{"compound": "adsorbate-free Mo(110)", "system": "C atom (bonded to 3 H and N) of intact adsorbed MeNH2, coverage 0.89 per nm²", "method": "r²SCAN ΔSCF on r²SCAN+rVV10 geometries", "remark": "not checked against measurements", "core-level C 1s binding-energy shift (relative to C bonded to 3 H and N in gaseous MeNH2, after adding the adsorbate-free surface's work function) [eV]": -0.99, "initial-state part of the C 1s shift (relative to C bonded to 3 H and N in gaseous MeNH2, after adding the adsorbate-free surface's work function) [eV]": 1.62, "final-state (screening) part of the C 1s shift (relative to C bonded to 3 H and N in gaseous MeNH2, after adding the adsorbate-free surface's work function) [eV]": -2.61}
{"compound": "the gas-phase ion-pair formation e⁻ + WF4Cl2 → WF4Cl⁺ + Cl⁻ + e⁻", "method": "CCSD(T)//ωB97X-D3(BJ)", "remark": "not checked against measurements; some of this molecule's thresholds have a large triples correction", "thermochemical onset at 0 K [eV]": 8.25}
{"compound": "substitutional Zn–V_Al pair diffusion along the Σ3 (111)[1-10] symmetric tilt grain boundary in CsCl-type IrAl", "method": "DFT-PBEsol", "remark": "not checked against measurements", "energy barrier to migration along [1-10] [eV]": 1.17, "energy barrier to migration along [11-2] [eV]": 1.17, "migration barrier along the easiest direction, referenced to bulk [eV]": -1.36, "migration barrier in the easiest direction minus the bulk's, plus the segregation energy [eV]": 0.60}
{"compound": "Al vacancy near the pseudomorphic Al0.25Ga0.75N/GaN(0001) interface", "system": "6.1 Å into the Al0.25Ga0.75N from interface 2, the N face, (000-1), of GaN against Al0.25Ga0.75N, at a site bonded to 4 N", "method": "DFT-HSE06", "remark": "one site in one model; shallow levels aren't counted; the defect moves or rebonds away from this site", "most stable defect charge state with the Fermi energy at the valence-band maximum of GaN [e]": 3, "lowest-energy charge state with the Fermi level at the GaN CBM [e]": -3}
{"compound": "bare (001) surface of monoclinic HfO2", "system": "F atom (bonded to N; one of 2 alike) of intact adsorbed NF3, coverage 0.95 per nm²", "method": "r²SCAN on r²SCAN+rVV10 geometries", "remark": "the surface is metastable, as it has a lower form; at best metastable, as a reacted form is lower; less sure, as electrons probably drifted into a level that the hole pulls down", "q_Bader(F) with the core hole (hole charge included) [e]": 0.22, "number of electrons gained by the adsorbate on core-hole formation from Bader analysis, which overestimates the charge transfer": 0.34}
{"compound": "amorphous indium gallium zinc oxide with an atomic ratio of In:Ga:Zn = 1:3:6", "system": "O atom (bonded to 1 In, 1 Ga and 2 Zn; 3.51 Å from the defect) at an O vacancy (charge 0; the missing O was bonded to 1 Ga and 3 Zn; nearest metals Ga at 1.4 Å, Zn at 1.7 Å, Zn at 1.8 Å, Zn at 2.5 Å and Zn at 3.5 Å)", "method": "LAK on r²SCAN geometries", "remark": "such values missed their lab check; a learned potential made the glass", "NQCC C_Q for ¹⁷O [MHz]": 3.36}
{"compound": "B1 CaO with 1 substitutional Sr on the Ca sublattice per 16-formula-unit supercell", "system": "stress-free, space group Im-3m", "method": "r²SCAN+rVV10", "remark": "not checked against measurements", "O-projected weight of the valence band edge": 0.98, "Ca contribution to the conduction band minimum": 0.90, "Sr contribution to the conduction band minimum": 0.08}
{"compound": "GaAl3P4", "space_group": "P-43m, #215", "system": "cobalt substitutional on gallium (Co_Ga), an ordered alloy", "method": "DFT-HSE06", "remark": "this method missed its lab check on levels", "emission linewidth at room temperature for electron capture by the 0 charge state [eV]": 0.26}